First-principles data

PBEsol ΔSCF on r²SCAN+rVV10 geometries predicts that a surface Ti atom (bonded to 5 O, and to O of the adsorbate; 1.6 Å below the adsorbate-free surface's top heavy atom; one of 2 alike) beside reacted MeSO3H (split into CH3O3S (on Ti) and H (on O)) on hydroxylated (001) surface of anatase TiO2 with 4.7 terminal OH groups per nm² (at a coverage of 0.78/nm²) (remark: its lab check passed, but had no case like this; the real surface's full reconstruction is left out; its calibration, in a metal, may not carry over; other products may be lower; less sure for a transition metal in a compound) has a Ti 2p3/2 core ionization energy (relative to the vacuum level of the surface with no adsorbate, calibrated using one experimental peak) of 463.14 eV.
r²SCAN ΔSCF on r²SCAN+rVV10 geometries predicts that a surface Ti atom (bonded to 5 N, and to Cl of the adsorbate; 0.1 Å below the adsorbate-free surface's top heavy atom; one of 2 alike) beside the adsorbed product of the step TiCl3* → TiCl2* + Cl* (earlier: TiCl4 dissociates at its bond to Cl) on clean TiN(100) surface (at a coverage of 0.86/nm²) (remark: its lab check passed, but had no case like this; its calibration, in a metal, may not carry over; the product may have lower forms) has a binding energy of the Ti 2p3/2 photoemission line (zero at the Fermi level, calibrated using one measured line) of 454.85 eV.
r²SCAN ΔSCF on r²SCAN+rVV10 geometries gives a surface Ti atom (bonded to H and 8 Si, and to B of the adsorbate; level with the adsorbate-free surface's top heavy atom) beside intact adsorbed BH3 on clean (001)-oriented C54 TiSi2 surface (at a coverage of 0.64/nm²) (remark: its lab check passed, but had no case like this; the thin slab distorts; the surface is metastable, as it has a lower form; its calibration, in a metal, may not carry over; a bond of the surface opens) a binding energy of the Ti 2p3/2 photoemission line (zero at the Fermi level, calibrated using one measured line) of 453.97 eV.
r²SCAN ΔSCF on r²SCAN+rVV10 geometries gives a surface Ti atom (bonded to 10 Ti, and to C, O and Co of the adsorbate; 0.3 Å below the adsorbate-free surface's top heavy atom) beside the adsorbed product of the step CoCp(CO)2 → Co(C5H5)(CO)* + CO* on bare Ti(0001) (coverage 0.84 per nm²) (remark: its lab check passed, but had no case like this; the product may have lower forms) a binding energy of the Ti 2p3/2 photoemission line (zero at the Fermi level, calibrated using one measured line) of 453.52 eV, a Ti 2p3/2 core-level shift with respect to the substrate line of -0.21 eV, an initial-state part of BE(Ti 2p3/2) − BE(substrate Ti 2p3/2) of -0.24 eV and a Ti 2p3/2 XPS shift due to final-state effects, measured from the substrate's own peak of 0.03 eV.